Simulation summary

## hexagonal dihafnium sulfide (space group #194), (10-10) surface, thickness t = 11.7 Å
DFT-PBE results
workfunction: 3.95 eV

## iron diantimonide, (010) slab, approx. thickness 10 Å, Sn instead of the outermost Sb
DFT-PBE results
workfunction: 4.12 eV

## hcp Zn (space group P63/mmc), (10-10) surface, 13.6 Å film
DFT-PBEsol results
workfunction: 4.36 eV
measured: Zn (P63/mmc): work function 4.24 eV (clean surface in vacuum)

## monoclinic Fe2NiPt3 (space group #10), (001) surface, thickness t = 6.6 Å
RPBE results
workfunction: 4.94 eV

## rhodium metal, (111) slab, approx. thickness 9 Å, Pt instead of the outermost Rh
revPBE results
workfunction: 5.38 eV

## cubic yttrium hexaboride (space group #221), (111) surface, thickness t = 7.0 Å
DFT-PBEsol results
workfunction: 4.99 eV
measured: YB6 (Pm-3m): work function 2.2 eV (apparent (Richardson) work function, thermionic emission)

## tetragonal Al5V2 (space group #127), (100) surface, thickness t = 4.5 Å
revPBE results
workfunction: 3.74 eV

## Ni2Ge (space group Pnma), (010) surface, 3.8 Å film
DFT-r2SCAN results
workfunction: 4.75 eV

## tetragonal C2TaZr (space group #123), (110) surface, thickness t = 4.6 Å
PW91 results
workfunction: 3.11 eV

## monoclinic Ce2Cu3Zn (space group #8), (010) surface, thickness t = 4.4 Å
DFT-PBEsol results
workfunction: 3.53 eV

## monoclinic Pb6S5Se (space group #12), (010) surface, thickness t = 6.3 Å
RPBE results
remark: doubtful: the k-mesh, or the interpolation on it, may be too coarse
workfunction: 4.00 eV

## ZnSnCTe (space group R3m), (11-20) surface, 5.6 Å film
DFT (LDA) results
workfunction: 4.29 eV

## cubic GaSe8Ta4 (space group #216), (001) surface, thickness t = 10.3 Å
DFT-PBE results
workfunction: 4.49 eV

## LaScGe (space group I4/mmm), (100) surface, 6.5 Å film
DFT-r2SCAN results
workfunction: 3.20 eV

## SSeSn, F_S in a sheet, 14.3% F doping
DFT-PBE results
remark: doubtful
workfunction: 5.25 eV

## WC-type niobium mononitride, (11-20) surface, thickness t = 7.4 Å
DFT-PBE results
workfunction: 4.05 eV
measured: NbN (phase not stated): work function 3.92 eV